Computed values

Formula & Symmetry & Functional & Shear modulus (Hill average) [GPa] & Young's modulus (Hill average) [GPa] & Poisson's ratio (Hill average) & Longitudinal speed of sound in a polycrystal [km/s] & Transverse speed of sound in a polycrystal [km/s] & Elastic Debye temperature [K] \\
\hline
orthorhombic TaWNiCu & Pmmm, No. 47 & PET-OMat-S (machine-learned potential) & 65.92 & 178.5 & 0.354 & 4.521 & 2.150 & 297.5 \\
monoclinic BaCuBSe$_{3}$ & C2/m, No. 12 & MACE-MPA-0 (machine-learned potential) & 9.16 & 24.33 & 0.329 & 2.750 & 1.389 & 156.2 \\